Relaxed structures from a DFT study of these cases:
- a 2-atom Fe cluster on bare TiC(100)
- a single Fe adatom on bare TiC(100)
- a 3-atom Fe cluster on bare TiC(100)
- a 4-atom Fe cluster on bare TiC(100)
- a 5-atom Fe cluster on bare TiC(100)
- a 6-atom Fe cluster on bare TiC(100)

They can include metastable forms and reference structures, such as a clean host or a free molecule. Learned potentials proposed many of the starting structures, and made any amorphous part.

A slab (C52FeTi52, net moment 2.7 μB), relaxed in r2SCAN+rVV10 with the first 52 atoms held:
105
Lattice="11.0156 0 0 0 11.0156 0 0 0 25" pbc="T T F"
C 0 0 2
Ti 2.118 0.424 2
C 4.237 0.847 2
Ti 6.355 1.271 2
C 8.474 1.695 2
Ti 10.592 2.118 2
C 1.695 2.542 2
Ti 3.813 2.966 2
C 5.932 3.389 2
Ti 8.05 3.813 2
C 10.168 4.237 2
Ti 1.271 4.66 2
C 3.389 5.084 2
Ti 5.508 5.508 2
C 7.626 5.932 2
Ti 9.745 6.355 2
C 0.847 6.779 2
Ti 2.966 7.202 2
C 5.084 7.626 2
Ti 7.202 8.05 2
C 9.321 8.474 2
Ti 0.424 8.897 2
C 2.542 9.321 2
Ti 4.66 9.745 2
C 6.779 10.168 2
Ti 8.897 10.592 2
Ti 0 0 4.16
C 2.118 0.424 4.16
Ti 4.237 0.847 4.16
C 6.355 1.271 4.16
Ti 8.474 1.695 4.16
C 10.592 2.118 4.16
Ti 1.695 2.542 4.16
C 3.813 2.966 4.16
Ti 5.932 3.389 4.16
C 8.05 3.813 4.16
Ti 10.168 4.237 4.16
C 1.271 4.66 4.16
Ti 3.389 5.084 4.16
C 5.508 5.508 4.16
Ti 7.626 5.932 4.16
C 9.745 6.355 4.16
Ti 0.847 6.779 4.16
C 2.966 7.202 4.16
Ti 5.084 7.626 4.16
C 7.202 8.05 4.16
Ti 9.321 8.474 4.16
C 0.424 8.897 4.16
Ti 2.542 9.321 4.16
C 4.66 9.745 4.16
Ti 6.779 10.168 4.16
C 8.897 10.592 4.16
C -0.001 -0.001 6.306
Ti 2.135 0.423 6.284
C 4.237 0.847 6.315
Ti 6.339 1.272 6.284
C 8.475 1.696 6.306
Ti 10.585 2.111 6.292
C 1.683 2.536 6.339
Ti 3.808 2.97 6.292
C 5.919 3.397 6.312
Ti 8.042 3.833 6.285
C 10.165 4.229 6.342
Ti 1.263 4.65 6.308
C 3.385 5.082 6.318
Ti 5.503 5.514 6.291
C 7.627 5.937 6.319
Ti 9.745 6.355 6.297
C 0.847 6.773 6.319
Ti 2.97 7.197 6.291
C 5.088 7.628 6.318
Ti 7.21 8.06 6.308
C 9.324 8.482 6.342
Ti 0.431 8.878 6.285
C 2.555 9.314 6.312
Ti 4.666 9.741 6.292
C 6.791 10.175 6.339
Ti 8.904 10.599 6.292
Ti 4.237 0.847 8.395
Ti 8.355 1.776 8.351
Ti 1.711 2.534 8.424
Ti 5.897 3.413 8.387
Ti 10.152 4.254 8.428
Ti 3.383 5.087 8.397
Ti 7.616 5.942 8.397
Ti 0.857 6.768 8.397
Ti 5.09 7.623 8.397
Ti 9.337 8.457 8.428
Ti 2.577 9.297 8.387
Ti 6.763 10.176 8.424
Ti 0.119 10.934 8.351
C 2.15 0.4 8.488
C 6.324 1.294 8.489
C 3.795 2.964 8.507
C 8.016 3.84 8.49
C 1.265 4.652 8.507
C 5.501 5.518 8.5
C 9.745 6.355 8.518
C 2.973 7.193 8.5
C 7.208 8.059 8.507
C 0.458 8.87 8.49
C 4.679 9.746 8.507
C 10.564 2.08 8.704
C 8.925 10.63 8.704
Fe 9.745 0.847 10.03

A slab (C52FeTi52, net moment 2.4 μB), relaxed in RPBE with the first 52 atoms held:
105
Lattice="11.0156 0 0 0 11.0156 0 0 0 25" pbc="T T F"
C 0 0 2
Ti 2.118 0.424 2
C 4.237 0.847 2
Ti 6.355 1.271 2
C 8.474 1.695 2
Ti 10.592 2.118 2
C 1.695 2.542 2
Ti 3.813 2.966 2
C 5.932 3.389 2
Ti 8.05 3.813 2
C 10.168 4.237 2
Ti 1.271 4.66 2
C 3.389 5.084 2
Ti 5.508 5.508 2
C 7.626 5.932 2
Ti 9.745 6.355 2
C 0.847 6.779 2
Ti 2.966 7.202 2
C 5.084 7.626 2
Ti 7.202 8.05 2
C 9.321 8.474 2
Ti 0.424 8.897 2
C 2.542 9.321 2
Ti 4.66 9.745 2
C 6.779 10.168 2
Ti 8.897 10.592 2
Ti 0 0 4.16
C 2.118 0.424 4.16
Ti 4.237 0.847 4.16
C 6.355 1.271 4.16
Ti 8.474 1.695 4.16
C 10.592 2.118 4.16
Ti 1.695 2.542 4.16
C 3.813 2.966 4.16
Ti 5.932 3.389 4.16
C 8.05 3.813 4.16
Ti 10.168 4.237 4.16
C 1.271 4.66 4.16
Ti 3.389 5.084 4.16
C 5.508 5.508 4.16
Ti 7.626 5.932 4.16
C 9.745 6.355 4.16
Ti 0.847 6.779 4.16
C 2.966 7.202 4.16
Ti 5.084 7.626 4.16
C 7.202 8.05 4.16
Ti 9.321 8.474 4.16
C 0.424 8.897 4.16
Ti 2.542 9.321 4.16
C 4.66 9.745 4.16
Ti 6.779 10.168 4.16
C 8.897 10.592 4.16
C -0.001 -0.001 6.337
Ti 2.133 0.422 6.31
C 4.237 0.847 6.343
Ti 6.34 1.272 6.31
C 8.475 1.696 6.337
Ti 10.585 2.111 6.317
Ti 3.807 2.969 6.318
C 5.919 3.397 6.339
Ti 8.043 3.832 6.312
Ti 1.263 4.649 6.335
C 3.385 5.082 6.347
Ti 5.503 5.514 6.317
C 7.626 5.938 6.349
Ti 9.745 6.355 6.325
C 0.847 6.772 6.349
Ti 2.97 7.196 6.317
C 5.088 7.628 6.347
Ti 7.211 8.062 6.335
Ti 0.431 8.878 6.312
C 2.555 9.314 6.339
Ti 4.666 9.742 6.318
Ti 8.904 10.599 6.317
C 1.683 2.535 6.371
C 10.165 4.229 6.373
C 9.325 8.482 6.373
C 6.791 10.175 6.371
Ti 4.237 0.847 8.447
Ti 8.354 1.778 8.41
Ti 5.895 3.414 8.439
Ti 3.384 5.086 8.449
Ti 7.615 5.944 8.45
Ti 0.858 6.766 8.45
Ti 5.09 7.624 8.449
Ti 2.578 9.296 8.439
Ti 0.119 10.932 8.41
Ti 1.712 2.532 8.482
Ti 10.151 4.256 8.487
Ti 9.338 8.454 8.487
Ti 6.762 10.178 8.482
C 2.151 0.399 8.56
C 6.322 1.296 8.559
C 3.792 2.963 8.581
C 8.014 3.842 8.56
C 1.263 4.648 8.58
C 5.5 5.52 8.574
C 9.745 6.355 8.594
C 2.973 7.19 8.574
C 7.21 8.063 8.58
C 0.46 8.868 8.56
C 4.681 9.747 8.581
C 10.557 2.07 8.816
C 8.932 10.641 8.816
Fe 9.745 0.847 10.117

A slab (C52Fe2Ti52, net moment 7 μB), relaxed in r2SCAN+rVV10 with the first 52 atoms held:
106
Lattice="11.0156 0 0 0 11.0156 0 0 0 25" pbc="T T F"
C 0 0 2
Ti 2.118 0.424 2
C 4.237 0.847 2
Ti 6.355 1.271 2
C 8.474 1.695 2
Ti 10.592 2.118 2
C 1.695 2.542 2
Ti 3.813 2.966 2
C 5.932 3.389 2
Ti 8.05 3.813 2
C 10.168 4.237 2
Ti 1.271 4.66 2
C 3.389 5.084 2
Ti 5.508 5.508 2
C 7.626 5.932 2
Ti 9.745 6.355 2
C 0.847 6.779 2
Ti 2.966 7.202 2
C 5.084 7.626 2
Ti 7.202 8.05 2
C 9.321 8.474 2
Ti 0.424 8.897 2
C 2.542 9.321 2
Ti 4.66 9.745 2
C 6.779 10.168 2
Ti 8.897 10.592 2
Ti 0 0 4.16
C 2.118 0.424 4.16
Ti 4.237 0.847 4.16
C 6.355 1.271 4.16
Ti 8.474 1.695 4.16
C 10.592 2.118 4.16
Ti 1.695 2.542 4.16
C 3.813 2.966 4.16
Ti 5.932 3.389 4.16
C 8.05 3.813 4.16
Ti 10.168 4.237 4.16
C 1.271 4.66 4.16
Ti 3.389 5.084 4.16
C 5.508 5.508 4.16
Ti 7.626 5.932 4.16
C 9.745 6.355 4.16
Ti 0.847 6.779 4.16
C 2.966 7.202 4.16
Ti 5.084 7.626 4.16
C 7.202 8.05 4.16
Ti 9.321 8.474 4.16
C 0.424 8.897 4.16
Ti 2.542 9.321 4.16
C 4.66 9.745 4.16
Ti 6.779 10.168 4.16
C 8.897 10.592 4.16
Ti 2.119 0.416 6.292
C 4.239 0.848 6.327
Ti 6.358 1.268 6.294
C 8.476 1.694 6.319
Ti 10.588 2.114 6.293
C 1.697 2.543 6.332
Ti 3.814 2.967 6.299
C 5.931 3.389 6.327
Ti 8.05 3.813 6.29
C 10.168 4.237 6.327
Ti 1.27 4.659 6.299
C 3.387 5.083 6.333
Ti 5.512 5.512 6.292
C 7.624 5.932 6.319
Ti 9.742 6.358 6.294
C 0.846 6.778 6.327
Ti 2.966 7.21 6.292
C 5.086 7.629 6.319
Ti 7.203 8.052 6.293
C 9.319 8.474 6.316
Ti 0.42 8.9 6.291
C 2.542 9.321 6.318
Ti 4.664 9.742 6.291
C 6.78 10.168 6.316
Ti 8.897 10.59 6.293
C 11.014 11.012 6.319
Ti 4.254 0.806 8.397
Ti 8.473 1.685 8.394
Ti 1.656 2.463 8.41
Ti 5.973 3.388 8.397
Ti 10.127 4.238 8.397
Ti 3.428 5.163 8.41
Ti 7.626 5.941 8.394
Ti 0.83 6.82 8.397
Ti 5.097 7.646 8.398
Ti 9.313 8.476 8.394
Ti 2.542 9.321 8.394
Ti 6.787 10.166 8.394
Ti 11.003 10.996 8.398
C 2.112 0.406 8.503
C 6.369 1.261 8.502
C 10.583 2.105 8.516
C 8.05 3.813 8.499
C 5.516 5.521 8.516
C 9.731 6.365 8.502
C 2.972 7.22 8.503
C 7.204 8.054 8.5
C 0.42 8.897 8.501
C 4.664 9.745 8.501
C 8.896 10.587 8.5
C 3.848 2.932 8.553
C 1.236 4.694 8.553
Fe 3.63 3.341 10.35
Fe 1.451 4.283 10.349

A slab (C52Fe2Ti52, net moment 7 μB), relaxed in r2SCAN+rVV10 with the first 52 atoms held:
106
Lattice="11.0156 0 0 0 11.0156 0 0 0 25" pbc="T T F"
C 0 0 2
Ti 2.118 0.424 2
C 4.237 0.847 2
Ti 6.355 1.271 2
C 8.474 1.695 2
Ti 10.592 2.118 2
C 1.695 2.542 2
Ti 3.813 2.966 2
C 5.932 3.389 2
Ti 8.05 3.813 2
C 10.168 4.237 2
Ti 1.271 4.66 2
C 3.389 5.084 2
Ti 5.508 5.508 2
C 7.626 5.932 2
Ti 9.745 6.355 2
C 0.847 6.779 2
Ti 2.966 7.202 2
C 5.084 7.626 2
Ti 7.202 8.05 2
C 9.321 8.474 2
Ti 0.424 8.897 2
C 2.542 9.321 2
Ti 4.66 9.745 2
C 6.779 10.168 2
Ti 8.897 10.592 2
Ti 0 0 4.16
C 2.118 0.424 4.16
Ti 4.237 0.847 4.16
C 6.355 1.271 4.16
Ti 8.474 1.695 4.16
C 10.592 2.118 4.16
Ti 1.695 2.542 4.16
C 3.813 2.966 4.16
Ti 5.932 3.389 4.16
C 8.05 3.813 4.16
Ti 10.168 4.237 4.16
C 1.271 4.66 4.16
Ti 3.389 5.084 4.16
C 5.508 5.508 4.16
Ti 7.626 5.932 4.16
C 9.745 6.355 4.16
Ti 0.847 6.779 4.16
C 2.966 7.202 4.16
Ti 5.084 7.626 4.16
C 7.202 8.05 4.16
Ti 9.321 8.474 4.16
C 0.424 8.897 4.16
Ti 2.542 9.321 4.16
C 4.66 9.745 4.16
Ti 6.779 10.168 4.16
C 8.897 10.592 4.16
Ti 2.116 0.42 6.291
C 4.237 0.845 6.327
Ti 6.356 1.27 6.299
C 8.473 1.697 6.334
Ti 10.6 2.118 6.293
C 1.695 2.542 6.318
Ti 3.805 2.966 6.292
C 5.932 3.388 6.332
Ti 8.049 3.814 6.299
C 10.168 4.239 6.327
Ti 1.274 4.664 6.291
C 3.386 5.086 6.319
Ti 5.503 5.512 6.292
C 7.626 5.931 6.328
Ti 9.748 6.358 6.294
C 0.847 6.78 6.316
Ti 2.964 7.203 6.293
C 5.083 7.624 6.319
Ti 7.202 8.05 6.291
C 9.322 8.476 6.319
Ti 0.426 8.897 6.293
C 2.542 9.319 6.316
Ti 4.658 9.742 6.294
C 6.779 10.168 6.328
Ti 8.902 10.587 6.292
C 0.004 11.014 6.319
Ti 4.196 0.83 8.397
Ti 8.554 1.655 8.41
Ti 1.694 2.542 8.394
Ti 5.851 3.429 8.41
Ti 10.209 4.254 8.397
Ti 3.369 5.097 8.398
Ti 7.628 5.973 8.397
Ti 0.849 6.787 8.394
Ti 5.074 7.627 8.394
Ti 9.331 8.473 8.394
Ti 2.54 9.313 8.394
Ti 6.777 10.127 8.398
Ti 0.02 11.003 8.397
C 2.119 0.42 8.501
C 10.61 2.112 8.502
C 3.795 2.973 8.502
C 1.27 4.665 8.501
C 5.494 5.516 8.516
C 9.754 6.369 8.502
C 2.961 7.204 8.5
C 7.202 8.05 8.499
C 0.428 8.896 8.5
C 4.651 9.731 8.503
C 8.911 10.584 8.515
C 6.322 1.236 8.552
C 8.085 3.848 8.553
Fe 6.711 1.46 10.349
Fe 7.671 3.635 10.348

A slab (C52Fe2Ti52, net moment 6.5 μB), relaxed in RPBE with the first 52 atoms held:
106
Lattice="11.0156 0 0 0 11.0156 0 0 0 25" pbc="T T F"
C 0 0 2
Ti 2.118 0.424 2
C 4.237 0.847 2
Ti 6.355 1.271 2
C 8.474 1.695 2
Ti 10.592 2.118 2
C 1.695 2.542 2
Ti 3.813 2.966 2
C 5.932 3.389 2
Ti 8.05 3.813 2
C 10.168 4.237 2
Ti 1.271 4.66 2
C 3.389 5.084 2
Ti 5.508 5.508 2
C 7.626 5.932 2
Ti 9.745 6.355 2
C 0.847 6.779 2
Ti 2.966 7.202 2
C 5.084 7.626 2
Ti 7.202 8.05 2
C 9.321 8.474 2
Ti 0.424 8.897 2
C 2.542 9.321 2
Ti 4.66 9.745 2
C 6.779 10.168 2
Ti 8.897 10.592 2
Ti 0 0 4.16
C 2.118 0.424 4.16
Ti 4.237 0.847 4.16
C 6.355 1.271 4.16
Ti 8.474 1.695 4.16
C 10.592 2.118 4.16
Ti 1.695 2.542 4.16
C 3.813 2.966 4.16
Ti 5.932 3.389 4.16
C 8.05 3.813 4.16
Ti 10.168 4.237 4.16
C 1.271 4.66 4.16
Ti 3.389 5.084 4.16
C 5.508 5.508 4.16
Ti 7.626 5.932 4.16
C 9.745 6.355 4.16
Ti 0.847 6.779 4.16
C 2.966 7.202 4.16
Ti 5.084 7.626 4.16
C 7.202 8.05 4.16
Ti 9.321 8.474 4.16
C 0.424 8.897 4.16
Ti 2.542 9.321 4.16
C 4.66 9.745 4.16
Ti 6.779 10.168 4.16
C 8.897 10.592 4.16
Ti 2.117 0.418 6.32
Ti 6.357 1.269 6.32
C 8.475 1.693 6.346
Ti 10.588 2.115 6.319
Ti 3.812 2.968 6.331
Ti 8.05 3.813 6.316
Ti 1.273 4.659 6.331
Ti 5.512 5.512 6.319
C 7.625 5.933 6.346
Ti 9.743 6.357 6.32
Ti 2.967 7.208 6.32
C 5.086 7.63 6.346
Ti 7.204 8.052 6.317
C 9.319 8.474 6.343
Ti 0.421 8.899 6.316
C 2.542 9.321 6.346
Ti 4.663 9.742 6.316
C 6.78 10.168 6.343
Ti 8.896 10.59 6.317
C 11.014 11.012 6.346
C 4.238 0.848 6.356
C 1.695 2.542 6.363
C 5.932 3.389 6.357
C 10.168 4.237 6.357
C 3.389 5.084 6.363
C 0.846 6.778 6.356
Ti 8.472 1.684 8.445
Ti 7.628 5.942 8.445
Ti 5.099 7.645 8.448
Ti 9.314 8.476 8.446
Ti 2.542 9.321 8.446
Ti 6.786 10.166 8.446
Ti 11.001 10.996 8.449
Ti 4.253 0.806 8.45
Ti 1.649 2.47 8.476
Ti 5.974 3.391 8.453
Ti 10.126 4.236 8.453
Ti 3.435 5.156 8.476
Ti 0.831 6.821 8.45
C 2.11 0.404 8.574
C 6.367 1.262 8.574
C 10.578 2.101 8.579
C 3.848 2.937 8.627
C 8.05 3.813 8.571
C 1.236 4.689 8.627
C 5.521 5.525 8.58
C 9.732 6.365 8.574
C 2.974 7.222 8.574
C 7.205 8.055 8.572
C 0.419 8.896 8.572
C 4.665 9.746 8.572
C 8.895 10.587 8.572
Fe 3.529 3.229 10.435
Fe 1.558 4.398 10.435

A slab (C52Fe3Ti52, net moment 9.3 μB), relaxed in r2SCAN+rVV10 with the first 52 atoms held:
107
Lattice="11.0156 0 0 0 11.0156 0 0 0 25" pbc="T T F"
C 0 0 2
Ti 2.118 0.424 2
C 4.237 0.847 2
Ti 6.355 1.271 2
C 8.474 1.695 2
Ti 10.592 2.118 2
C 1.695 2.542 2
Ti 3.813 2.966 2
C 5.932 3.389 2
Ti 8.05 3.813 2
C 10.168 4.237 2
Ti 1.271 4.66 2
C 3.389 5.084 2
Ti 5.508 5.508 2
C 7.626 5.932 2
Ti 9.745 6.355 2
C 0.847 6.779 2
Ti 2.966 7.202 2
C 5.084 7.626 2
Ti 7.202 8.05 2
C 9.321 8.474 2
Ti 0.424 8.897 2
C 2.542 9.321 2
Ti 4.66 9.745 2
C 6.779 10.168 2
Ti 8.897 10.592 2
Ti 0 0 4.16
C 2.118 0.424 4.16
Ti 4.237 0.847 4.16
C 6.355 1.271 4.16
Ti 8.474 1.695 4.16
C 10.592 2.118 4.16
Ti 1.695 2.542 4.16
C 3.813 2.966 4.16
Ti 5.932 3.389 4.16
C 8.05 3.813 4.16
Ti 10.168 4.237 4.16
C 1.271 4.66 4.16
Ti 3.389 5.084 4.16
C 5.508 5.508 4.16
Ti 7.626 5.932 4.16
C 9.745 6.355 4.16
Ti 0.847 6.779 4.16
C 2.966 7.202 4.16
Ti 5.084 7.626 4.16
C 7.202 8.05 4.16
Ti 9.321 8.474 4.16
C 0.424 8.897 4.16
Ti 2.542 9.321 4.16
C 4.66 9.745 4.16
Ti 6.779 10.168 4.16
C 8.897 10.592 4.16
C 11.012 0.004 6.335
Ti 2.119 0.42 6.297
C 4.239 0.846 6.318
Ti 6.349 1.266 6.288
C 8.477 1.692 6.329
Ti 10.591 2.117 6.29
C 1.689 2.541 6.342
Ti 3.82 2.962 6.293
C 5.931 3.386 6.32
Ti 8.045 3.809 6.287
C 10.168 4.237 6.28
Ti 1.275 4.665 6.296
C 3.394 5.085 6.324
Ti 5.508 5.508 6.288
C 7.628 5.932 6.332
Ti 9.745 6.363 6.29
C 0.845 6.783 6.339
Ti 2.97 7.208 6.293
C 5.082 7.627 6.318
Ti 7.2 8.052 6.295
C 9.32 8.47 6.333
Ti 0.423 8.899 6.297
C 2.542 9.324 6.321
Ti 4.66 9.745 6.291
C 6.777 10.166 6.317
Ti 8.896 10.592 6.295
Ti 10.131 4.245 8.329
Ti 4.245 0.839 8.396
Ti 8.428 1.664 8.396
Ti 1.736 2.503 8.41
Ti 5.929 3.379 8.396
Ti 3.434 5.091 8.388
Ti 7.58 5.94 8.399
Ti 0.883 6.841 8.424
Ti 5.082 7.636 8.394
Ti 9.304 8.499 8.409
Ti 2.554 9.333 8.396
Ti 6.768 10.162 8.392
Ti -0.001 10.993 8.414
C 2.125 0.42 8.502
C 6.351 1.259 8.502
C 3.821 2.954 8.508
C 8.031 3.792 8.532
C 1.333 4.67 8.519
C 5.509 5.509 8.501
C 2.974 7.217 8.507
C 7.188 8.051 8.503
C 0.428 8.909 8.511
C 4.66 9.745 8.502
C 8.883 10.575 8.504
C 10.576 2.083 8.648
C 9.716 6.375 8.612
Fe 10.16 3.023 10.339
Fe 0.93 4.655 10.335
Fe 9.954 5.689 10.414

A slab (C52Fe3Ti52, net moment 9.3 μB), relaxed in r2SCAN+rVV10 with the first 52 atoms held:
107
Lattice="11.0156 0 0 0 11.0156 0 0 0 25" pbc="T T F"
C 0 0 2
Ti 2.118 0.424 2
C 4.237 0.847 2
Ti 6.355 1.271 2
C 8.474 1.695 2
Ti 10.592 2.118 2
C 1.695 2.542 2
Ti 3.813 2.966 2
C 5.932 3.389 2
Ti 8.05 3.813 2
C 10.168 4.237 2
Ti 1.271 4.66 2
C 3.389 5.084 2
Ti 5.508 5.508 2
C 7.626 5.932 2
Ti 9.745 6.355 2
C 0.847 6.779 2
Ti 2.966 7.202 2
C 5.084 7.626 2
Ti 7.202 8.05 2
C 9.321 8.474 2
Ti 0.424 8.897 2
C 2.542 9.321 2
Ti 4.66 9.745 2
C 6.779 10.168 2
Ti 8.897 10.592 2
Ti 0 0 4.16
C 2.118 0.424 4.16
Ti 4.237 0.847 4.16
C 6.355 1.271 4.16
Ti 8.474 1.695 4.16
C 10.592 2.118 4.16
Ti 1.695 2.542 4.16
C 3.813 2.966 4.16
Ti 5.932 3.389 4.16
C 8.05 3.813 4.16
Ti 10.168 4.237 4.16
C 1.271 4.66 4.16
Ti 3.389 5.084 4.16
C 5.508 5.508 4.16
Ti 7.626 5.932 4.16
C 9.745 6.355 4.16
Ti 0.847 6.779 4.16
C 2.966 7.202 4.16
Ti 5.084 7.626 4.16
C 7.202 8.05 4.16
Ti 9.321 8.474 4.16
C 0.424 8.897 4.16
Ti 2.542 9.321 4.16
C 4.66 9.745 4.16
Ti 6.779 10.168 4.16
C 8.897 10.592 4.16
C 0.001 0 6.282
Ti 2.124 0.427 6.288
C 4.238 0.85 6.319
Ti 6.348 1.274 6.293
C 8.479 1.696 6.341
Ti 10.594 2.119 6.292
C 1.691 2.546 6.329
Ti 3.819 2.971 6.289
C 5.929 3.39 6.317
Ti 8.049 3.817 6.296
C 10.171 4.233 6.334
Ti 1.273 4.66 6.295
C 3.392 5.086 6.316
Ti 5.508 5.507 6.291
C 7.626 5.928 6.319
Ti 9.745 6.353 6.297
C 0.848 6.783 6.333
Ti 2.968 7.201 6.295
C 5.086 7.625 6.317
Ti 7.197 8.044 6.293
C 9.324 8.47 6.339
Ti 0.424 8.891 6.29
C 2.54 9.32 6.331
Ti 4.66 9.744 6.288
C 6.774 10.167 6.323
Ti 8.895 10.588 6.298
Ti 0.045 11.012 8.337
Ti 4.239 0.857 8.395
Ti 8.43 1.734 8.41
Ti 1.741 2.573 8.396
Ti 5.923 3.398 8.396
Ti 10.168 4.26 8.413
Ti 3.4 5.091 8.392
Ti 7.614 5.92 8.395
Ti 0.865 6.753 8.409
Ti 5.086 7.616 8.394
Ti 9.284 8.411 8.422
Ti 2.589 9.312 8.399
Ti 6.733 10.161 8.388
C 2.14 0.442 8.525
C 6.347 1.283 8.506
C 3.817 2.976 8.5
C 8.043 3.816 8.502
C 1.285 4.677 8.503
C 5.508 5.507 8.5
C 9.74 6.344 8.509
C 2.981 7.2 8.501
C 7.194 8.035 8.505
C 4.659 9.743 8.501
C 8.833 10.582 8.517
C 10.606 2.155 8.648
C 0.453 8.876 8.621
Fe 10.978 1.235 10.349
Fe 9.219 10.599 10.334
Fe 0.208 9.573 10.415

A slab (C52Fe3Ti52, net moment 9.3 μB), relaxed in r2SCAN+rVV10 with the first 52 atoms held:
107
Lattice="11.0156 0 0 0 11.0156 0 0 0 25" pbc="T T F"
C 0 0 2
Ti 2.118 0.424 2
C 4.237 0.847 2
Ti 6.355 1.271 2
C 8.474 1.695 2
Ti 10.592 2.118 2
C 1.695 2.542 2
Ti 3.813 2.966 2
C 5.932 3.389 2
Ti 8.05 3.813 2
C 10.168 4.237 2
Ti 1.271 4.66 2
C 3.389 5.084 2
Ti 5.508 5.508 2
C 7.626 5.932 2
Ti 9.745 6.355 2
C 0.847 6.779 2
Ti 2.966 7.202 2
C 5.084 7.626 2
Ti 7.202 8.05 2
C 9.321 8.474 2
Ti 0.424 8.897 2
C 2.542 9.321 2
Ti 4.66 9.745 2
C 6.779 10.168 2
Ti 8.897 10.592 2
Ti 0 0 4.16
C 2.118 0.424 4.16
Ti 4.237 0.847 4.16
C 6.355 1.271 4.16
Ti 8.474 1.695 4.16
C 10.592 2.118 4.16
Ti 1.695 2.542 4.16
C 3.813 2.966 4.16
Ti 5.932 3.389 4.16
C 8.05 3.813 4.16
Ti 10.168 4.237 4.16
C 1.271 4.66 4.16
Ti 3.389 5.084 4.16
C 5.508 5.508 4.16
Ti 7.626 5.932 4.16
C 9.745 6.355 4.16
Ti 0.847 6.779 4.16
C 2.966 7.202 4.16
Ti 5.084 7.626 4.16
C 7.202 8.05 4.16
Ti 9.321 8.474 4.16
C 0.424 8.897 4.16
Ti 2.542 9.321 4.16
C 4.66 9.745 4.16
Ti 6.779 10.168 4.16
C 8.897 10.592 4.16
C 0.002 0.002 6.316
Ti 2.119 0.423 6.29
C 4.236 0.845 6.317
Ti 6.352 1.265 6.292
C 8.475 1.693 6.324
Ti 10.597 2.115 6.291
C 1.697 2.541 6.318
Ti 3.81 2.962 6.293
C 5.93 3.392 6.338
Ti 8.05 3.814 6.307
C 10.17 4.241 6.338
Ti 1.271 4.66 6.292
C 3.39 5.085 6.33
Ti 5.508 5.505 6.297
C 7.625 5.935 6.302
Ti 9.746 6.355 6.296
C 0.846 6.781 6.329
Ti 2.966 7.204 6.292
C 5.082 7.624 6.33
Ti 7.201 8.057 6.285
C 9.322 8.473 6.329
Ti 0.427 8.9 6.293
C 2.541 9.323 6.316
Ti 4.657 9.75 6.289
C 6.778 10.169 6.319
Ti 8.899 10.593 6.287
Ti 0.011 0.003 8.393
Ti 4.227 0.835 8.395
Ti 8.483 1.653 8.388
Ti 1.703 2.527 8.393
Ti 5.89 3.331 8.42
Ti 10.226 4.199 8.421
Ti 3.357 5.078 8.402
Ti 7.618 5.993 8.376
Ti 0.88 6.797 8.4
Ti 5.058 7.673 8.396
Ti 9.331 8.525 8.395
Ti 2.537 9.331 8.392
Ti 6.773 10.174 8.393
C 2.12 0.424 8.5
C 6.345 1.259 8.506
C 10.606 2.11 8.503
C 3.806 2.954 8.503
C 8.059 3.761 8.527
C 1.281 4.655 8.507
C 2.954 7.216 8.503
C 7.196 8.077 8.525
C 0.431 8.915 8.501
C 4.653 9.748 8.5
C 8.901 10.596 8.499
C 5.456 5.521 8.584
C 9.787 6.39 8.58
Fe 6.137 5.547 10.348
Fe 9.175 6.114 10.35
Fe 7.968 4.13 10.356

A slab (C52Fe3Ti52, net moment 8.8 μB), relaxed in RPBE with the first 52 atoms held:
107
Lattice="11.0156 0 0 0 11.0156 0 0 0 25" pbc="T T F"
C 0 0 2
Ti 2.118 0.424 2
C 4.237 0.847 2
Ti 6.355 1.271 2
C 8.474 1.695 2
Ti 10.592 2.118 2
C 1.695 2.542 2
Ti 3.813 2.966 2
C 5.932 3.389 2
Ti 8.05 3.813 2
C 10.168 4.237 2
Ti 1.271 4.66 2
C 3.389 5.084 2
Ti 5.508 5.508 2
C 7.626 5.932 2
Ti 9.745 6.355 2
C 0.847 6.779 2
Ti 2.966 7.202 2
C 5.084 7.626 2
Ti 7.202 8.05 2
C 9.321 8.474 2
Ti 0.424 8.897 2
C 2.542 9.321 2
Ti 4.66 9.745 2
C 6.779 10.168 2
Ti 8.897 10.592 2
Ti 0 0 4.16
C 2.118 0.424 4.16
Ti 4.237 0.847 4.16
C 6.355 1.271 4.16
Ti 8.474 1.695 4.16
C 10.592 2.118 4.16
Ti 1.695 2.542 4.16
C 3.813 2.966 4.16
Ti 5.932 3.389 4.16
C 8.05 3.813 4.16
Ti 10.168 4.237 4.16
C 1.271 4.66 4.16
Ti 3.389 5.084 4.16
C 5.508 5.508 4.16
Ti 7.626 5.932 4.16
C 9.745 6.355 4.16
Ti 0.847 6.779 4.16
C 2.966 7.202 4.16
Ti 5.084 7.626 4.16
C 7.202 8.05 4.16
Ti 9.321 8.474 4.16
C 0.424 8.897 4.16
Ti 2.542 9.321 4.16
C 4.66 9.745 4.16
Ti 6.779 10.168 4.16
C 8.897 10.592 4.16
Ti 2.118 0.421 6.322
C 4.239 0.846 6.345
Ti 6.35 1.266 6.314
Ti 10.59 2.12 6.319
Ti 3.819 2.963 6.317
C 5.929 3.387 6.346
Ti 8.045 3.81 6.314
C 10.167 4.237 6.313
Ti 1.274 4.663 6.329
Ti 5.509 5.508 6.313
Ti 9.745 6.36 6.318
Ti 2.97 7.207 6.318
C 5.082 7.627 6.345
Ti 7.201 8.051 6.321
Ti 0.423 8.898 6.322
C 2.542 9.324 6.348
Ti 4.661 9.745 6.315
C 6.777 10.166 6.344
Ti 8.896 10.593 6.321
C 11.013 0.004 6.364
C 8.477 1.691 6.358
C 1.691 2.54 6.37
C 3.394 5.085 6.351
C 7.628 5.933 6.36
C 0.845 6.784 6.368
C 9.32 8.47 6.362
Ti 4.246 0.838 8.447
Ti 5.928 3.38 8.445
Ti 10.125 4.239 8.397
Ti 3.437 5.093 8.442
Ti 5.083 7.637 8.446
Ti 2.555 9.332 8.447
Ti 6.768 10.163 8.444
Ti 8.428 1.666 8.454
Ti 1.74 2.502 8.468
Ti 7.579 5.939 8.457
Ti 0.883 6.84 8.479
Ti 9.303 8.501 8.463
Ti 0.001 10.991 8.467
C 2.126 0.419 8.572
C 6.351 1.26 8.571
C 3.821 2.954 8.579
C 8.024 3.795 8.592
C 1.331 4.67 8.585
C 5.509 5.51 8.573
C 2.974 7.217 8.577
C 7.188 8.053 8.573
C 0.428 8.909 8.581
C 4.66 9.745 8.572
C 8.883 10.575 8.575
C 10.579 2.083 8.734
C 9.717 6.376 8.707
Fe 10.217 2.998 10.435
Fe 0.969 4.636 10.405
Fe 9.972 5.675 10.496
